Calculated properties

crystal  space group  system  experimental value  functional  remark  result
Cu4SiP  R-3m  -  -  PET-OMat-S (machine-learned potential)  without LO-TO splitting  highest Γ-point phonon frequency 334 cm^-1
SrRh2As2  I4/mmm  under uniaxial strain of +3.6% in the [001] direction  -  OFR2  -  density of states within about 0.2 eV of the Fermi energy 0.529 states/eV per atom; E_strained − E_unstrained 3.612 meV atom⁻¹; axial stress under uniaxial loading (tensile positive) 2.140 GPa
BeCN2  I-4m2  at 5 gigapascals  -  PBE0-1/3  -  calculated E_gap 6.38 eV
ordered Zr0.5Ti0.5Si  P21/m  -  -  DFT (PBEsol)  -  bulk modulus B_0 152 GPa
cubic boron arsenide  F-43m  under uniaxial strain of +1.5% in the [001] direction  unstrained BAs (zincblende, F-43m): band gap 1.82 eV  HISS  -  calculated E_gap 2.01 eV
ZnAlSbS  R3m  -  -  PET-OMat-S (machine-learned potential)  -  Hill shear modulus 26.78 GPa; aggregate Young's modulus Y (VRH) 68.12 GPa; second-order elastic constant C11 84.44 GPa; second-order elastic constant C12 31.50 GPa; second-order elastic constant C13 26.51 GPa; second-order elastic constant C33 112.2 GPa
EuNiZnAl2  I4mm  -  -  r2SCAN meta-GGA  -  density of states within about 0.2 eV of the Fermi energy 1.077 states/eV per atom; spin polarization near the Fermi level 44.41 %; Hill shear modulus 36.64 GPa; aggregate Young's modulus Y (VRH) 95.05 GPa; second-order elastic constant C11 115.1 GPa; second-order elastic constant C12 53.21 GPa
MgZn2Se2Te  P3m1  -  -  BEEF-vdW  -  calculated smallest direct gap 0.493 eV
Y3InN  Pm-3m  -  -  r2SCAN meta-GGA  -  cell volume per atom 22.3 A^3/atom
HPbSeCl  C2/m  biaxial ε_∥ = -1.5%, (001) plane  -  r2SCAN+rVV10  without LO-TO splitting  highest Γ-point phonon frequency 2387 cm^-1
TiSnO4  Cmmm  -  -  PET-OMat-S (machine-learned potential)  -  cell volume per atom 11.7 A^3/atom
Zr3Zn  Pmmm  -  -  DFT (PBEsol)  doubtful  mean magnitude of the group velocity on the Fermi surface 2.823 10⁵ m/s